Calculated properties

| Formula | Space group | Case | Functional | Remark | Electron affinity [eV] | experiment |
|---|---|---|---|---|---|---|
| rhombohedral Bi2Te3 | R-3m | sheet, 2 layers | DFT (LDA) | - | 4.72 | Bi2Te3 (R-3m): electron affinity 5.2 eV |
| zinc molybdenum oxide | - | Cd dopant on a Zn site in a sheet, 1/6 substitution | HISS | doubtful | 4.21 | - |
| Cs2TlSb (010) | P2_1/m | t_film = 7.1 Å | DFT-HSE06 | - | 1.67 | - |
| orthorhombic-I zirconium(IV) oxide (010) | - | t_film = 5.0 Å | DFT-PBEsol | - | 3.58 | ZrO2 (phase not stated): electron affinity 2.5 eV |
| ZnSnPSb (010) | Cc | t_film = 12.7 Å | DFT-r2SCAN | - | 4.42 | - |
| 1T-palladium diselenide | - | two-dimensional (2D) nanosheet, layer count 1 | HSE06+D3(BJ) | - | 4.71 | PdSe2 (Pbca): electron affinity 4.35 eV (nanostructure, 10.5 nm thick nanosheet) |
| RhAsTe (010) | Pca2_1 | t_film = 12.3 Å | DFT-r2SCAN | - | 4.63 | - |
| ZnHfN2 (11-20) | P3m1 | t_film = 8.1 Å | DFT-r2SCAN | - | 2.09 | - |
| MgCdZnTe3 | Imm2 | (010) surface, 8.9 Å film | DFT-PBEsol | - | 3.62 | - |
| SiGe2N4 (010) | P2_1/m | t_film = 4.5 Å | DFT-r2SCAN | - | 5.37 | - |
| SnGeSe4 | C2/c | sheet, 2 layers | DFT-r2SCAN | - | 5.54 | - |
| SrCuAs | - | thin (11-20)-oriented layer, with a thickness of about 8 Å, orientation given in the ordered crystal's own axes | BLYP | - | 2.54 | - |
| CuSnBiTe3 (010) | P2_1/m | t_film = 4.2 Å | DFT-PBEsol | - | 3.88 | - |
| W2S3Te | C2/m | two-dimensional (2D) nanosheet, 2-layer slab | HSE06+D3(BJ) | - | 3.19 | - |
| YFBr2 | P6_3/mmc | two-dimensional (2D) nanosheet, layer count 1 | HSE12s | - | 3.18 | - |
| K2HgTe2 | C2/m | (010) surface, 3.5 Å film | DFT-HSE06 | - | 2.35 | - |
| ScInS3 | - | neutral S monovacancy (next to 1 In and 2 Sc) in a sheet, cell size N_atoms = 20 | DFT-r2SCAN | doubtful | 4.52 | - |
| Pb2RuBiO6 | - | thin (001)-oriented layer, slab thickness of about 8 Å, indexed in the ordered cell, Pb atoms nearest the surface replaced with Ba | DFT-r2SCAN | - | 1.95 | - |
| Ge4SSe2Te | Pm | two-dimensional (2D) nanosheet, layer count 1 | DFT (LDA) | - | 3.64 | - |
| AlBNP | P3m1 | (11-20) surface, 6.3 Å film | WC | - | 3.46 | - |
| AgBSe2 | - | thin (110)-oriented layer, with a thickness of about 8 Å, orientation given in the ordered crystal's own axes | DFT-HSE06 | - | 3.49 | - |
| K2CdSnS4 (100) | I-4 | t_film = 14.5 Å | vdW-DF2 | - | 4.32 | - |
| GaAlAsSb (010) | Pmm2 | t_film = 10.5 Å | mTASK | - | 3.59 | - |
| AcBr2I (001) | Cmcm | t_film = 9.5 Å | TASK | - | 2.12 | - |